## a-InGaZnO4 cooled at a rate of 3 × 10¹² K/s, Ga atom (bonded to 4 O; 2.62 Å from the defect) at an O vacancy holding one H (charge -1; as H on metal; the missing O was bonded to 2 In and 1 Ga; nearest metals Ga at 1.7 Å, In at 1.8 Å, In at 2.2 Å, Ga at 3.3 Å and Zn at 3.5 Å)
LAK on r²SCAN geometries results
remark: such values missed their lab check; a learned potential made the glass; it may ionize in a larger cell; metals trap two of the electrons, and in HSE06 such forms are almost never as stable as charge +1
⁷¹Ga QCC (C_Q): -18.2 MHz